Compound; Symmetry; System; Theory; Result
PtPd₆Cu; P4/mmm; on the lattice of PtPd6Au; r2SCAN; "avg. NN distance r_NN 2.762 Å; mean bond length between the Cu site and its 12 nearest neighbours 2.765 Å"
Zr₄PbCdC₂; P-6m2; on the lattice of Zr4GeCdC2; r2SCAN; "avg. NN distance r_NN 2.481 Å; mean bond length between the Pb site and its 6 nearest neighbours 3.080 Å"
Cr₃Pt₅; P4/mmm; on the lattice of V3Pt5; r2SCAN; "avg. NN distance r_NN 2.667 Å; mean bond length between the Cr site and its 12 nearest neighbours 2.691 Å"
Y₃Hg₄Al₂; C2/m; on the lattice of Y3Zn4Al2; r2SCAN; "avg. NN distance r_NN 2.667 Å; mean bond length between the Hg site and its 3 nearest neighbours 2.617 Å"
uranium diantimonide; P4/nmm; +1.5% uniaxial strain along [110], other dimensions held; PBEsol; "avg. NN distance r_NN 3.048 Å; distance from uranium to the closest atom in its first coordination shell 3.069 Å; longest U–X distance (X = first-shell neighbor) 3.221 Å"
RbInI₄O₁₂; C2; +1% biaxial strain in the (001) plane, other dimensions held; r2SCAN; "avg. NN distance r_NN 1.885 Å; distance from oxygen to the closest atom in its first coordination shell 1.786 Å; longest O–X distance (X = first-shell neighbor) 2.134 Å"
Na₃Ba₃Sb₂Bi; P-62m; +1.2% shear strain between [11-20] and [0001]; HSE06; "avg. NN distance r_NN 3.386 Å; distance from bismuth to the closest atom in its first coordination shell 3.265 Å; longest Bi–X distance (X = first-shell neighbor) 3.603 Å"
Nb₂Mo₅W₅; P2/c; +1% biaxial strain in the (001) plane, other dimensions held; r2SCAN; "avg. NN distance r_NN 2.750 Å; distance from molybdenum to the closest atom in its first coordination shell 2.722 Å; longest Mo–X distance (X = first-shell neighbor) 2.790 Å"
MnPt₂Co₃; C2/m; +1.5% uniaxial strain along [010], other dimensions held; PBEsol; "avg. NN distance r_NN 2.578 Å; distance from manganese to the closest atom in its first coordination shell 2.575 Å; longest Mn–X distance (X = first-shell neighbor) 2.636 Å"
Pt₃PdSe₈; R-3m; on the lattice of Pt3PdS8; r2SCAN+D3(BJ); "avg. NN distance r_NN 2.469 Å; mean bond length between the Se site and its 3 nearest neighbours 2.471 Å"
TaMnIr₂; P4/mmm; spins up-up-down; PBEsol; avg. NN distance r_NN 2.701 Å
TiPdAu₆; C2/m; +2% uniaxial strain along [100], other dimensions held; r2SCAN; "avg. NN distance r_NN 2.850 Å; distance from titanium to the closest atom in its first coordination shell 2.845 Å; longest Ti–X distance (X = first-shell neighbor) 2.929 Å"
tin(II) oxide; Pmn2₁; +3.6% shear strain between [001] and [010]; r2SCAN+D3(BJ); "avg. NN distance r_NN 2.121 Å; distance from tin to the closest atom in its first coordination shell 2.121 Å; longest Sn–X distance (X = first-shell neighbor) 2.134 Å"
ScGa₅B₂N₈; P3m1; on the lattice of ScAl5B2N8; HSE06; "avg. NN distance r_NN 1.771 Å; mean bond length between the Ga site and its 4 nearest neighbours 1.879 Å"
indium pyrosilicate; P2₁/c; on the lattice of Y2Si2O7; r2SCAN; "avg. NN distance r_NN 1.742 Å; mean bond length between the In site and its 6 nearest neighbours 2.252 Å"
InFeIr₂; Fm-3m; on the lattice of MgFeIr2; PBEsol; "avg. NN distance r_NN 2.612 Å; mean bond length between the In site and its 8 nearest neighbours 2.612 Å"